DFT results

formula & space group & case & functional & remark & highest zone-center phonon frequency [cm-1] \\
\hline
TaSc2LiO6 & R3, rhombohedral & +0.75% equibiaxial strain in (0001) & r²SCAN & without LO-TO splitting & 742 \\
Zn3AuPt2 & P4/mmm, tetragonal & at a pressure of 3 GPa & CHGNet 0.3.0 (machine-learned potential) & doubtful: it relaxed to a cell whose proportions differ from the given one's by over 8%; without LO-TO splitting & 170 \\
HfZr2NbN4 & Pmmm & - & PBEsol & without LO-TO splitting & 563 \\
Al3CoPt2Ti3 & P-62m, hexagonal & - & HISS & without LO-TO splitting & 400 \\
La6AsP3Se2 & C2 & +1.6% biaxial strain in the (100) plane & PET-OMat-S (machine-learned potential) & without LO-TO splitting & 243 \\
Mo2SrSi2C & P4/mmm, tetragonal & under +3.6% shear between [100] and [001] & r²SCAN & without LO-TO splitting & 540 \\
AlIrRhTa & Pmmm, orthorhombic & - & vdW-DF-cx & without LO-TO splitting & 327 \\
ordered Hg0.8Zn0.2S & I-4m2, tetragonal & fixed Cd4ZnS5 cell & PBEsol & without LO-TO splitting & 292 \\
CrB-type YSi & Cmcm & -1.6% uniaxial strain along [100] & PBEsol & without LO-TO splitting & 348 \\
Ti2ZnCl4 & C2/m & at 2 GPa & r2SCAN+rVV10 & doubtful: the k-mesh, or the interpolation on it, may be too coarse; without LO-TO splitting & 404 \\
ordered NaSn0.5Ge0.5Cl3 & R3, rhombohedral & - & r²SCAN & without LO-TO splitting & 295 \\
PbCl4 & I-42m, tetragonal & - & PET-OMat-S+D3(BJ) (machine-learned potential) & without LO-TO splitting & 315 \\